Simulation summary

La<sub>3</sub>FeO<sub>6</sub> in Cmc2<sub>1</sub> | r²SCAN+U | net magnetic moment 0.50 μB per atom
Cu<sub>2</sub>MoO<sub>5</sub> in C2/m | r²SCAN+U+rVV10 (remark: the magnetic order is undecided) | net magnetic moment 0.12 μB per atom
LaPtP in P63/mmc | r2SCAN | net magnetic moment 0.00 μB per atom
sodium iodate in Pnma | r2SCAN | net magnetic moment 0.00 μB per atom
FeNi<sub>2</sub>B in Pnma | r2SCAN | net magnetic moment 0.82 μB per atom
DyMn<sub>6</sub>GaGe<sub>5</sub> in P-6m2 | r2SCAN (remark: 4f moments left out) | net magnetic moment 0.00 μB per atom
Hf<sub>5</sub>Sn<sub>3</sub> in P6<sub>3</sub>/mcm | r2SCAN | net magnetic moment 0.00 μB per atom
V<sub>3</sub>Te<sub>2</sub> in I4/mmm | r²SCAN+rVV10 | net magnetic moment 0.17 μB per atom